First-principles data

[optB88-vdW//r2SCAN+rVV10] dehydrated amorphous SiO2 with 1.4 free OH groups per nm² and strained, exposed Si atoms, Si3H8 adsorbed, 1.45 nm² supercell (remark: not checked against measurements; one patch of a glass that a learned potential made; the slab has a lower form): molecular adsorption energy (negative if bound) = -0.78 eV
[optB88-vdW//r2SCAN+rVV10] clean TiN(100), MoO2Br2 adsorbed on a full inhibitor layer of butanethiol (bound by BuSH → C4H9S* + ½ H2; 5.6 per nm²), 1.78 nm² supercell (remark: not checked against measurements; the reference layer relaxed to a lower form): molecular adsorption energy (negative if bound) = -0.47 eV
[rev-vdW-DF2//r2SCAN+rVV10] clean ruthenium (0001) surface, HfCl4 adsorbed on a full inhibitor layer of iodoethane (bound by EtI → C2H4* + I* + ½ H2; 2.5 per nm²), less one molecule per cell,, 1.57 nm² supercell (remark: not checked against measurements): molecular adsorption energy (negative if bound) = -2.29 eV
[HSE06-D3(BJ)//r2SCAN+rVV10] amorphous Si3N4, surface groups: 4.3 NH2/nm² + 4.3 NH/nm², (1-ethyl-1,4-cyclohexadiene)(ethylbenzene)ruthenium adsorbed on a full inhibitor layer of acetylacetone (enol) (bound by Hacac + NH2* → C5H7O2* + NH3; 3.4 per nm²), less one molecule per cell,, 1.16 nm² supercell (remark: not checked against measurements; one patch of a glass that a learned potential made; the slab has a lower form): molecular adsorption energy (negative if bound) = -0.84 eV
[r2SCAN+rVV10] amorphous HfO2 with 6.7 OH per nm², tetrakis(dimethylamido)hafnium adsorbed on a full inhibitor layer of (diethylamino)trimethylsilane (bound by SiMe3(NEt2) + H* → SiC3H9* + C4H11N; 2.5 per nm²), less one molecule per cell,, 1.19 nm² cell (remark: not checked against measurements; one patch of a glass that a learned potential made): molecular adsorption energy (negative if bound) = -1.04 eV
[r2SCAN+rVV10] clean tungsten (110) surface, (diisopropylamino)silane adsorbed on a full inhibitor layer of aniline (bound by aniline → C6H6N* + ½ H2; 2.0 per nm²), 1.48 nm² supercell (remark: not checked against measurements): molecular adsorption energy (negative if bound) = -3.71 eV